DFT results

germanium diselenide [#122], biaxial ε_∥ = -1.5%, (110) plane by HSE06 => calculated smallest direct gap 2.820 eV, energy difference ΔE with respect to the unstrained lattice 1.509 meV per atom, mean biaxial stress (tension positive) -0.561 GPa [experimental value: unstrained GeSe2 (P21/c): band gap = 2.5 eV (crystalline)]
Y4SnBiS2 [P2/m] by HSE03 => calculated band gap E_g 0.0 eV
defect pyrochlore potassium tantalate by r2SCAN => electron effective mass m* 0.68 m₀ [experimental value: KTaO3 (phase not stated): electron mass = 0.8 m_e (n-type, slightly oxygen-deficient, from transport, transport measurements)]
B5Al3PSb7 [#25] by PET-OMAD-S (machine-learned potential) (remark: without LO-TO splitting) => highest-frequency Γ mode without LO–TO splitting 599 cm^-1
InSbH6 [#225] by PBEsol => formation energy 0.3 eV/atom
ordered Sn0.5Si0.5O2 [#149], biaxial ε_∥ = +3%, (0001) plane by PBEsol0 => calculated band gap E_g 4.5 eV
NiCu3InBi intermetallic [#156] by PET-OMat-S (machine-learned potential) (remark: doubtful: it relaxed to a cell whose proportions differ from the given one's by over 8%) => formation energy 0.1 eV/atom
yttrium thallium selenide (YTlSe2) [#166], in the unit cell of ScTlSe2 by PET-OMat-S (machine-learned potential) => elastic tensor component C44 35.87 GPa, Poisson's ratio (Voigt–Reuss–Hill average) 0.282, speed of sound (longitudinal, polycrystalline) 3.723 km/s, speed of sound (shear waves, polycrystal) 2.052 km/s, θ_D from the mean sound velocity 228.1 K